DFT results

| compound | space group | case | theory | remark | result |
|---|---|---|---|---|---|
| tetragonal NbRu2Ir | P4/mmm | neutral Vac_Ru, supercell size: 32 atoms | PBEsol | - | DOS near EF (about ±0.4 eV) 0.912 states/eV per atom |
| osbornite (titanium(III) nitride) | - | (1 1 0) face, t_film = 7.4 Å | PBE | doubtful: it includes the strain energy of another functional's geometry | surface energy σ 2.7 J m⁻² |
| tetragonal lithium gallium diselenide | P-4m2 | Na_Li, 1 of 8 replaced | PBE | doubtful: it includes the strain energy of another functional's geometry | ΔE_sub 0.6 eV |
| rhombohedral Ga4Al3InSb8 | R3m | - | LDA | - | calculated density 5.243 g cm⁻³; mean nearest-neighbour distance 2.635 angstrom; unit cell dimension a 8.653 angstrom; c lattice constant 21.23 angstrom; avg. distance from Al to its 4 NNs 2.642 angstrom; avg. distance from In to its 4 NNs 2.739 angstrom |